ZrO2 in the tetragonal P42/nmc structure with Sr replacing 3.12% of the cations, charge-balanced by vacancies on 1.56% of the O sites, epitaxially strained to the (111) plane of the polar phase at +3% biaxial strain, in its own lowest-energy orientation, single Zr31SrO63 SQS by r2SCAN+rVV10 (remark: not checked against measurements; the tetragonal cell is distorted, and is tetragonal only on average) -> calculated Eg (counting any defect levels) 4.2 eV
m-phase ZrO2 (P21/c) with a cerium content of 6.25% of all cations, epitaxially strained to the (001) plane of the polar phase at -3% biaxial strain, in its own lowest-energy orientation, single Zr30Ce2O64 SQS by HSE06 on r2SCAN+rVV10 geometries (remark: not checked against measurements; the monoclinic phase is strongly distorted) -> calculated Eg (counting any defect levels) 4.4 eV
Hf0.5Zr0.5O2 in the tetragonal P42/nmc structure with Lu replacing 6.25% of the cations, charge-balanced by vacancies on 1.56% of the O sites, epitaxially strained to the (001) plane of the polar phase at +2% biaxial strain, in its own lowest-energy orientation, single Hf15Zr15Lu2O63 SQS by r2SCAN+rVV10 (remark: not checked against measurements; the tetragonal cell is distorted, and is tetragonal only on average) -> calculated Eg (counting any defect levels) 4.4 eV
polar o-HfO2 with 12.5% of the cations replaced by Sn, zero stress, one Hf28Sn4O64 SQS supercell, coherent switching, oxygen moving across the cation planes, Pbcm pathway by HSE06 on r2SCAN+rVV10 geometries -> calculated Eg (at the transition state) 5.4 eV